Simulation summary

In₈P₃As₅ [R3m], V_P⁰ (site 2 of 3), 48-atom simulation cell by r2SCAN => mean outward displacement of first-shell atoms from the defect site -0.172 Å, maximum change in position of a host atom 0.478 Å
Fe₂Co₃Pt [P4/mmm], V_Co⁰ (14-fold site), 24-atom simulation cell by r2SCAN => mean outward displacement of first-shell atoms from the defect site -0.032 Å, maximum change in position of a host atom 0.060 Å
TiTaB3 [Cmcm], neutral Ta vacancy, 50-atom cell by r2SCAN => mean outward displacement of first-shell atoms from the defect site -0.018 Å, maximum change in position of a host atom 0.078 Å
Pd₄Au₃Al [I4/mmm], V_Pd⁰, 32-atom simulation cell by r2SCAN => mean outward displacement of first-shell atoms from the defect site -0.057 Å, maximum change in position of a host atom 0.319 Å
YRuAl₁₁ [P1̄], V_Al⁰ (next to 9 Al, 1 Ru and 2 Y), 26-atom simulation cell by r2SCAN => mean outward displacement of first-shell atoms from the defect site -0.046 Å, maximum change in position of a host atom 0.316 Å
OsGa₂ [Fddd], V_Ga⁰, 36-atom simulation cell by r2SCAN => mean outward displacement of first-shell atoms from the defect site -0.084 Å, maximum change in position of a host atom 0.287 Å
Hf₂Sn₂S₇Se [Pm], Se_Sn⁰ (next to 6 S), 24-atom simulation cell by r2SCAN+D3(BJ) => mean outward displacement of first-shell atoms from the defect site -0.044 Å, maximum change in position of a host atom 0.110 Å
CaLaPt₂Ni₆B₂ [P6/mmm], B_Pt⁰, 36-atom simulation cell by r2SCAN => mean outward displacement of first-shell atoms from the defect site -0.020 Å, maximum change in position of a host atom 0.066 Å
Cs₅H₄Br [C2/m], V_H⁰ (site 2 of 2), 30-atom simulation cell by r2SCAN => mean outward displacement of first-shell atoms from the defect site 0.155 Å, maximum change in position of a host atom 0.242 Å
ZrSi2C3 [Pmm2], neutral C vacancy (site 4 of 4), 48-atom cell by r2SCAN => mean outward displacement of first-shell atoms from the defect site 0.240 Å, maximum change in position of a host atom 0.395 Å
Mg₃Cd₅S₆Se₂ [Cm], V_S⁰ (site 3 of 6), 32-atom simulation cell by r2SCAN => mean outward displacement of first-shell atoms from the defect site -0.217 Å, maximum change in position of a host atom 0.756 Å
HfZr4TiSi4 [P4/m], neutral Zr vacancy, 30-atom cell by r2SCAN => mean outward displacement of first-shell atoms from the defect site -0.023 Å, maximum change in position of a host atom 0.055 Å